First-principles data

Q: What does r²SCAN give for an O atom (bonded to 1 In, 2 Ga and 1 Zn; 2.95 Å from the defect) at interstitial H (charge +1; as a hydroxyl; nearest metals Ga at 2.4 Å, Zn at 2.4 Å, Zn at 2.5 Å, Zn at 2.8 Å and Ga at 2.9 Å) in amorphous InGaZnO4 (a-InGaZnO4) (remark: not checked against measurements; a learned potential made the glass; without the cell's charged background, about 0.2 eV higher per unit of positive charge; with the core hole its sign may differ)?
A: The initial-state chemical shift of the O 1s binding energy from its mean in the defect-free film is 0.30 eV and the initial-state O 1s core-level shift (CLS) from the same atom's binding energy in the pristine structure is -0.18 eV.

Task: estimate the transition-state theory on ωB97M-V//r2SCAN+rVV10 result for tricarbonyl(trimethylenemethane)ruthenium adsorbed on a full inhibitor layer of acetic acid (bound by AcOH + OH* → C2H3O2* + H2O; 4.5 per nm²), less one molecule per cell, on hydroxylated monoclinic ZrO2(-111), with 4.5 bridging OH per nm² (1.33 nm² cell, gas at 10 Pa) (remark: not checked against measurements; with estimated vibrations).
Answer: log10(θ) at adsorption-desorption equilibrium for the intact molecule, 250 °C, reactions ignored -4.8

Q: What does optB88-vdW//r2SCAN+rVV10 give for the reaction Ru(dmbd)(CO)3 → Ru(dmbd)(CO)2* + CO (Ru(dmbd)(CO)3 = tricarbonyl(2,3-dimethylbutadiene)ruthenium) on β-Si3N4(0001) with 6.0 OH/nm² and 6.0 NH/nm² (simulation cell cross-section 1.50 nm²) (remark: r2SCAN+rVV10 missed its lab check on barriers; the slab has a lower form)?
A: The activation energy from the adsorbed state is 1.48 eV and the TS energy relative to separated reactants is 0.69 eV.

Task: estimate the r2SCAN+rVV10//rev-vdW-DF2 result for the reaction SiHBr3* → SiBr3* + H* on Mo(110) (remark: not checked against measurements).
Answer: ΔE of reaction with adsorbates at infinite separation -1.34 eV

Q: What does PBEsol on HSE06 geometries give for Zn on In's site next to interstitial H in bixbyite In2O3 (Ia-3) (charge +1, spin 1/2, on the In site with 6 O at a mean 2.19 Å, about C1 symmetry, nucleus: In with 6 O at 2.13 to 2.29 Å, 4.79 Å from the atom with the most spin) (remark: the isotropic part lacks core polarization)?
A: The indium-115 isotropic HFC constant is -65.7 MHz and the axial component of the ¹¹⁵In hyperfine tensor, (A∥ − a_iso)/2 is 2.82 MHz.

Q: What does LAK give for orthorhombic LuNiGa (Pnma) (r2SCAN-relaxed structure, b < a < c)?
A: The a-axis ρ₀λ figure of merit in the constant-mean-free-path approximation is 13.5 ×10⁻¹⁶ Ω m², the product of bulk resistivity and electron mean free path for current along b, with constant mean free path is 11.0 ×10⁻¹⁶ Ω m², the ρλ along the c axis at constant λ is 26.3 ×10⁻¹⁶ Ω m² and the resistivity scaling figure of merit ρλ (constant-λ approximation, from orientation-averaged σ) is 14.8 ×10⁻¹⁶ Ω m².

Q: What does CCSD(T)//ωB97X-D3(BJ) give for the gas-phase DEA reaction RuClBr2 + e⁻ → RuBr2 + Cl⁻ (remark: not checked against measurements)?
A: The 0 K thermochemical limit for the reaction is -1.06 eV.

Q: What does PBE0-D3(BJ)//ωB97X-D3(BJ) give for the gas-phase silylation Ir(MeCp)(cod) + SiH4 → Ir(SiH3)(cod) + MeCpH (MeCpH: 1-methylcyclopentadiene, cod: 1,5-cyclooctadiene) (remark: not checked against measurements)?
A: The enthalpy change at 298 K from the separated reactants to the singlet activated complex of step 1 of 2 is 92.6 kJ/mol.

Q: What does HSE06 ΔSCF on r2SCAN geometries give for Mg at the Hf position complexed with a missing O atom in monoclinic HfO2 (charge -2, on the O site with 4 Hf at 2.14 to 2.25 Å, atom: Hf with 6 O at 2.07 to 2.22 Å, 2.1 Å from the defect) (remark: such values missed their lab check, which had only other elements; the frozen core may make Hf's shifts 10 to 20% too large)?
A: The Hf 4f XPS chemical shift relative to the defect-free host is -1.23 eV.

Task: estimate the HSE06 result for an O interstitial in α-Al2O3 (charge -1, spin 1/2, about C2 symmetry, nucleus: Al with 6 O at 1.86 to 2.03 Å, 2.48 Å from the atom with the most spin, mean of 2 alike) (remark: this charge is never the stable one).
Answer: ²⁷Al quadrupolar coupling constant 5.51 MHz, η 0.22, Voronoi spin population of the atom 0.001 electrons, spin-up minus spin-down s occupation in the atom's PAW sphere -0.001 electrons, local p-channel spin population (PAW-sphere projection) -0.001 electrons and integrated d spin density inside the atomic PAW sphere 0.001 electrons

Q: What does PBEsol give for magnesium and titanium co-doped AlN, rocksalt phase, at 8.33% and 8.33% of the cation sites, respectively (fully relaxed Al40Mg4Ti4N48 supercell, one special quasi-random structure) (remark: not checked against measurements)?
A: The a lattice parameter is 4.085 Å.

Q: What does harmonic transition-state theory on rev-vdW-DF2 give for the reaction cyclo[CCCHCHCH]* → CCHCHCHC* on Rh(211) (remark: this method missed its lab check on barriers)?
A: The lg(k_fwd/s⁻¹) at 200 °C is 9.0, the lg(k_fwd/s⁻¹) at 300 °C is 9.8, the lg(k_fwd/s⁻¹) at 400 °C is 10.3 and the common logarithm of the rate constant of the back reaction in s⁻¹ at 300 °C is 0.9.

Task: estimate the PBE0-D3(BJ)//ωB97X-D3(BJ) result for the gas-phase dissociation Si(O)HBr → SiHBr + O (remark: not checked against measurements).
Answer: bond dissociation energy (BDE) at 0 K 5.87 eV

Task: estimate the PBEsol result for (La, Cl) co-doped rutile TiO2 with 2 La replacing Ti and 2 Cl replacing O in 8 formula units (most stable ordering identified (P1), optimized at zero stress, undistorted rutile axes labeled so that a ≤ b) (remark: not checked against measurements; the rutile cell is probably only metastable; the rutile cell is partly reconstructed; undoped rutile TiO2 comes out much too soft; includes local shifts around the defects).
Answer: average Ti polar off-centering along a 0.075 Å, mean Ti polar displacement along the b axis 0.068 Å, mean Ti polar displacement along the c axis 0.102 Å and point-charge polarization with formal ionic charges 18.1 μC cm⁻²

Q: What does CCSD(T)//ωB97X-D3(BJ) give for the electron-induced dipolar dissociation of gaseous SiBr2I into Br⁻ and SiBrI⁺ (remark: not checked against measurements)?
A: The 0 K thermochemical limit for the reaction is 7.84 eV.

Q: What does r2SCAN+rVV10 give for tantalum cluster containing 2 atoms on alpha-cristobalite SiO2(101), single silanol density 4.9 per nm² (remark: this method missed its lab check; reactions weren't searched for, so a lower one may exist)?
A: The energy difference E(surface bonds broken) − E(lowest intact form) is -5.06 eV.